PBE run on Ti₃TaCo₁₂ (R3̄m) finished: density of electronic states g(E) within roughly 0.4 eV on either side of the Fermi level = 1.206 states/eV per atom
rev-vdW-DF2 run on SbNiO₃ (P4mm) finished: density of electronic states g(E) within roughly 0.4 eV on either side of the Fermi level = 0.392 states/eV per atom
PBE+D3(BJ) run on SnReS₂Se₂ (P3m1) finished: density of electronic states g(E) within roughly 0.4 eV on either side of the Fermi level = 0.468 states/eV per atom
PBEsol run on In₆GaTe₆Se (R3m) finished: density of electronic states g(E) within roughly 0.4 eV on either side of the Fermi level = 0.402 states/eV per atom